First-principles data

Cr2Se3 in P-31c was studied in HSE06 hybrid DFT, where its calculated VBM–CBM gap equals 0.00 eV.

Within GGA-PBEsol, Mo5Fe in C2/m is found to have a volume per atom of 14.7 A^3/atom.

Within r²SCAN+rVV10, Hf6CoTe2 in P-62m, #189 is found to have a volume per atom of 20.1 A^3/atom.

Within rMS-RPBEl, Ba4Mg3Cd in P4/mmm is found to have a volume per atom of 41.9 A^3/atom.